Calculated properties

PBEsol gives tetragonal MnFePt (I4mm) a calculated band gap of 0.00 eV.
LDA gives hexagonal CrTaSe₂Te₂ (P6̄m2) (remark: not the ground state) a calculated band gap of 0.00 eV.
PBEsol predicts that monoclinic Ni₅Ge₃ (C2/c) (at 10 GPa) has a calculated band gap of 0.00 eV.
PBEsol gives orthorhombic HfSiO₄ (Cmmm) (remark: doubtful) a calculated band gap of 1.73 eV. When HfSiO4 (amorphous) is measured, the band gap is 6.0 eV.
HSE03 gives monoclinic TiSi₂O₆ (C2) (+1.5% biaxial strain in the (001) plane) a calculated band gap of 5.49 eV.
HSE06@PBE predicts that GaAlN2O8 (C2) (-0.8% biaxial strain in the (001) plane) has a calculated band gap of 6.26 eV.
TPSS predicts that YAH (YAlO₃) (-1.6% uniaxial strain along [1-100]) has a calculated band gap of 3.90 eV.
r²SCAN predicts that a 2D slab of WSeTe (+2.4% biaxial strain in its plane) has a calculated band gap of 1.08 eV.
PBEsol gives monoclinic ThCN (C2/m) (-2% biaxial strain in the (100) plane) a calculated band gap of 0.80 eV.
GW (G0W0@PBE) predicts that tetragonal NaZnAs (P4/nmm) has a calculated band gap of 1.08 eV.
PBE predicts that tetragonal SnPbS₂ (P4/mmm) has a calculated band gap of 0.00 eV. When SnPbS2 (Pnma) is measured, the optical gap is 1.05 eV.
PBEsol gives AuBiZr2O6 (P4/mmm) (at 3 GPa) a calculated band gap of 0.00 eV.